First-principles data

[r2SCAN+rVV10 with HSE06 band edges] Pd4Se (100) (P-42_1c) contact on RbLuSe2 (10-14) (R-3m) (remark: this method failed a lab check: a barrier's change between two metals on one substrate): electron barrier = 1.41 eV, hole barrier = 1.25 eV
[r2SCAN+rVV10 with HSE06 band edges] 1L MoSe2 contacted by Mo (110) (remark: this method failed a lab check: a barrier's change between two contacts, against spectra): electron barrier = 0.767 eV, hole barrier = 1.038 eV
[r2SCAN+rVV10 with HSE06 band edges] TiRu (100) (Pm-3m) contact on RbBr (100) (Fm-3m) (remark: this method failed a lab check: a barrier's change between two metals on one substrate): electron barrier = 0.95 eV, hole barrier = 4.41 eV
[r2SCAN+rVV10 with HSE06 band edges] Co (0001) in contact with C (111) (diamond structure): electron barrier = 3.90 eV
[r2SCAN with HSE06 band edges] MoSi2/Si (111) stack, with interfacial Sb (remark: this method failed its lab check): electron barrier = 0.47 eV, hole barrier = 0.65 eV
[r2SCAN+rVV10 with HSE06 band edges] TiSi2 (111) (Fddd) contact on Ca3SnO (100) (Pm-3m) (remark: this method failed a lab check: a barrier's change between two metals on one substrate): electron barrier = 0.72 eV, hole barrier = -0.48 eV
[r2SCAN+rVV10 with HSE06 band edges] monolayer HfSe2 on VN(100) (remark: this method failed a lab check: a barrier's change between two contacts, against spectra): electron barrier = 0.219 eV, hole barrier = 0.917 eV
[r2SCAN+rVV10 with HSE06 band edges] Pt (111) in contact with MgGa2O4 (001) (spinel structure): electron barrier = 2.44 eV
[r2SCAN+rVV10 with HSE06 band edges] Ir (001) in contact with K-ended KMgF3 (001) (cubic perovskite structure): electron barrier = 6.29 eV
[r2SCAN+rVV10 with HSE06 band edges] P6/mmm YCu5(10-10) on Pm-3m BaZrO3(100) (remark: this method failed a lab check: a barrier's change between two metals on one substrate): electron barrier = 0.34 eV, hole barrier = 4.34 eV
[r2SCAN+rVV10 with HSE06 band edges] CuPd (110) in contact with AlN (11−20) (wurtzite structure): electron barrier = 3.31 eV
[r2SCAN with HSE06 band edges] VP4 on Si(111) (remark: this method failed its lab check): electron barrier = 0.26 eV, hole barrier = 0.86 eV
[r2SCAN+rVV10 with HSE06 band edges] LaGa2 (10-12) (P6/mmm) contact on CoCr2O4 (100) (Fd-3m) (remark: this method failed a lab check: a barrier's change between two metals on one substrate): electron barrier = 1.60 eV, hole barrier = 2.26 eV
[r2SCAN+rVV10 with HSE06 band edges] Nb6C5 (11-1) (C2/m) contact on 4H SiC (10-10) (remark: this method failed a lab check: a barrier's change between two metals on one substrate): electron barrier = 1.48 eV, hole barrier = 1.66 eV
[r2SCAN+rVV10 with HSE06 band edges] CuAu (101) in contact with Ta3N5 (011) (pseudobrookite structure): electron barrier = 0.14 eV
[r2SCAN with HSE06 band edges] ZrVSi/AlP (001) stack (remark: this method failed its lab check): electron barrier = 0.23 eV, hole barrier = 2.03 eV
[r2SCAN with HSE06 band edges] Hf5Si3/InAs (001) stack (remark: this method failed its lab check): electron barrier = -0.27 eV, hole barrier = 0.52 eV
[r2SCAN+rVV10 with HSE06 band edges] Co (100) (Fm-3m) contact on ScBO3 (10-14) (R-3c) (remark: this method failed a lab check: a barrier's change between two metals on one substrate): electron barrier = 1.95 eV, hole barrier = 4.37 eV
[r2SCAN+rVV10 with HSE06 band edges] 1L GaSe contacted by Re (0001) (remark: this method failed a lab check: a barrier's change between two contacts, against spectra): electron barrier = 0.719 eV, hole barrier = 2.269 eV
[r2SCAN with HSE06 band edges] PdZn/6H-SiC (000-1) stack (remark: this method failed its lab check): electron barrier = 0.93 eV, hole barrier = 1.98 eV
[r2SCAN with HSE06 band edges] Pd5In3/BP (001) stack (remark: this method failed its lab check): electron barrier = 1.40 eV, hole barrier = 0.55 eV
[r2SCAN+rVV10 with HSE06 band edges] Fd-3m YRh2(111) on Pnma TcP3(100) (remark: this method failed a lab check: a barrier's change between two metals on one substrate): electron barrier = 0.33 eV, hole barrier = 0.62 eV
[r2SCAN+rVV10 with HSE06 band edges] TiB2 (10-11) (P6/mmm) contact on InGaAs2 (100) (P-4m2) [zincblende (110)] (remark: this method failed a lab check: a barrier's change between two metals on one substrate): electron barrier = -0.16 eV, hole barrier = 0.72 eV
[r2SCAN+rVV10 with HSE06 band edges] Ag (001) in contact with KCl (110) (rock salt structure): electron barrier = 2.57 eV